## H₃PO₄ attack on a GeH₂(OH)-SeGeH₃ cluster representing GeSe with Ge–Se bond rupture in aqueous medium, direct mechanism with no adduct intermediate, 3 additional explicit waters, etchant concentration 1 mol/L
ωB97M-V/SMD//B3LYP-D4 results
remark: this method missed its lab check; no saddle was found, so a constrained structure stands in for it
electronic energy of the transition state relative to the separated reactants (Ge-O forms and Ge-Se breaks): 21.7 kJ/mol

## aqueous NH₃-assisted H₂O₂ oxidation of the Ge-H bond of Ge(GeH₃)₃-H, a cluster model for germanium, one-step oxidation mechanism, with 3 additional explicit waters, etchant as a preformed complex at 1 M
ωB97M-V/SMD//B3LYP-D4 results
remark: this method missed its lab check; probably too high, as this functional overestimates saddles with a long O-O bond
electronic energy of the transition state relative to the separated reactants (Ge-O forms, H-O forms, Ge-H breaks, O-O breaks and H transfer): 90.3 kJ/mol

## HBr attack on a GeH₂(OH)-SeGeH₃ cluster representing GeSe with Ge–Se bond rupture in aqueous medium, 3 more waters included explicitly, 1 mol dm⁻³ etchant with its components already associated, proceeds directly with no adduct
ωB97M-V/SMD//B3LYP-D4 results
remark: this method missed its lab check; the vibrations don't confirm a saddle
electronic energy of the transition state relative to the separated reactants (Ge-Br forms and Ge-Se breaks): 8.1 kJ/mol